First-principles data

1. bare (111)B face of GaAs reconstructed with 2×2 periodicity, neutral Bi atom on As's site, 1.66 nm² cell: r²SCAN+rVV10 (remark: this method missed its lab check) segregation energy from the fifth atomic layer to an adatom's place (negative if favourable) -1.23 eV, segregation energy from the fifth atomic layer to an adatom-bearing site in the top atomic layer (negative if favorable) -0.31 eV, E_seg (atomic layer 5 → threefold site in layer 1, negative = favorable) -0.64 eV, fifth-to-third atomic layer segregation energy ΔE_seg (negative when energetically favored) -0.07 eV
2. zinc oxide (ZnO), Pd dopant on a Zn site, charge 0, spin 1, about Cs symmetry, nucleus: O with 4 Zn at 1.97 to 1.99 Å, 5.11 Å from the atom with the most spin, mean of 3 alike: HSE06 ¹⁷O Fermi contact term -1.11 MHz, anisotropic ¹⁷O hyperfine coupling constant b (A∥ = a + 2b) -0.35 MHz, nuclear quadrupole coupling constant of ¹⁷O 0.11 MHz, ∫(ρ↑ − ρ↓) dV over the atom's Voronoi cell 0.003 electrons, PAW-sphere p spin population of the atom 0.003 electrons
3. amorphous In-Ga-Zn-O (In:Ga:Zn = 2:1:3), O atom (neighbours Zn at 1.95 Å (which has 4 O), Zn at 2.02 Å (5 O), Zn at 2.11 Å (5 O), In at 2.19 Å (5 O)), defect-free, quenched sample 2, 1 eV broadening, energy scale calibrated to ZnO's measured peak: LAK with a full core hole on r²SCAN geometries (remark: not checked against measurements; a learned potential made the glass) O K-edge absorption cross section at the 1st of 2 peaks 1.23 Mb, O K-edge absorption cross section at the 2nd of 2 peaks 0.45 Mb
4. amorphous In-Ga oxide (In:Ga = 1:5), O atom (bonded to 1 In and 2 Ga; 2.78 Å from the defect) at an O vacancy (charge 0; the missing O was bonded to 1 In and 2 Ga; nearest metals Ga at 1.4 Å, In at 1.7 Å, Ga at 2.6 Å, Ga at 3.5 Å and Ga at 3.5 Å): HSE06 on r²SCAN geometries (remark: such values missed their lab check; a learned potential made the glass; includes a lasting rearrangement of the glass) oxygen-17 quadrupolar coupling C_Q 5.95 MHz
5. niobium nitride (NbN) (Fm-3m), under a constant hydrostatic pressure of 8 GPa, in shear on (110) along [1-10], other stresses relaxed, stress and strain counted from the hydrostatic state: PBEsol (remark: in r2SCAN the structure is unstable, or nearly so, even before it's strained) τ_true(γ = 21%) 32.0 GPa, τ_true(γ = 24.5%) 25.7 GPa
6. the gas-phase protolysis WH(CH3O)Cp2 + CH3OH → W(CH3O)2Cp2 + H2: transition-state theory with Eckart tunneling on PW6B95-D3(BJ)//ωB97X-D3(BJ) (remark: the same calculation in ωB97M-V missed its lab check on rates) log10 k at 100 °C (high-pressure limit, k in cm³ molecule⁻¹ s⁻¹) -43.5, log10 k at 200 °C (high-pressure limit, k in cm³ molecule⁻¹ s⁻¹) -37.3, log10 k at 300 °C (high-pressure limit, k in cm³ molecule⁻¹ s⁻¹) -33.2, log10 k at 400 °C (high-pressure limit, k in cm³ molecule⁻¹ s⁻¹) -30.3
7. amorphous In-Ga-Zn oxide (In:Ga:Zn = 2:3:1), O atom (bonded to 1 In, 1 Ga and 1 Zn; 3.65 Å from the defect) at interstitial H (charge +1; as a hydroxyl; nearest metals Zn at 2.5 Å, In at 2.7 Å, Zn at 2.7 Å, In at 2.8 Å and Ga at 3.1 Å): r2SCAN (remark: such values missed their lab check; a learned potential made the glass; includes a lasting rearrangement of the glass) oxygen-17 quadrupolar coupling C_Q 4.55 MHz, EFG asymmetry parameter η 0.81
8. 6-atom Au cluster on TiN(111) terminated by a complete F layer at the positions of the next N layer, unreacted with the surface: r²SCAN+rVV10 (remark: this method missed its lab check; a larger cell may hold a lower, longer shape; an idealized termination) energy of the non-flat (heaped or upright) geometry referenced to the flat-lying geometry 0.30 eV